{"compound": "Na(110) deposited on CaMg2Sb2(0001)", "method": "r²SCAN+rVV10 with HSE06 band edges", "remark": "this method failed a lab check: a barrier's change between two metals on one substrate", "electron barrier [eV]": 0.142, "hole barrier [eV]": 1.03}
{"compound": "HoS(100) deposited on InGaP2(112) [zincblende (110)], lattice match 3", "method": "r²SCAN+rVV10 with HSE06 band edges", "remark": "this method failed a lab check: a barrier's change between two metals on one substrate; 4f levels left out", "electron barrier [eV]": 1.10, "hole barrier [eV]": 0.682}
{"compound": "Pm-3m TiRe(110) on P-43m Cu3VSe4(110)", "method": "r²SCAN+rVV10 with HSE06 band edges", "remark": "this method failed a lab check: a barrier's change between two metals on one substrate", "electron barrier [eV]": 0.757, "hole barrier [eV]": 0.940}
{"compound": "NbGe2(0001) deposited on ZnTe(110)", "method": "r²SCAN+rVV10 with HSE06 band edges", "remark": "this method failed a lab check: a barrier's change between two metals on one substrate", "electron barrier [eV]": 1.05, "hole barrier [eV]": 0.985}
{"compound": "Be(0001) deposited on Pd3P2S8(0001)", "method": "r²SCAN+rVV10 with HSE06 band edges", "remark": "this method failed a lab check: a barrier's change between two metals on one substrate", "electron barrier [eV]": 1.19, "hole barrier [eV]": 1.33}
{"compound": "Hf3Si2(111) deposited on YPtSb(110)", "method": "r²SCAN+rVV10 with HSE06 band edges", "remark": "this method failed a lab check: a barrier's change between two metals on one substrate", "electron barrier [eV]": 0.669, "hole barrier [eV]": -0.0264}
{"compound": "P63/mmc Re(10-11) on I41/a CaWO4(001), fit 2", "method": "r²SCAN+rVV10 with HSE06 band edges", "remark": "this method failed a lab check: a barrier's change between two metals on one substrate", "electron barrier [eV]": 1.05, "hole barrier [eV]": 4.53}
{"compound": "CoPt(100) deposited on Bi4Ge3O12(110)", "method": "r²SCAN+rVV10 with HSE06 band edges", "remark": "this method failed a lab check: a barrier's change between two metals on one substrate", "electron barrier [eV]": 2.10, "hole barrier [eV]": 2.48}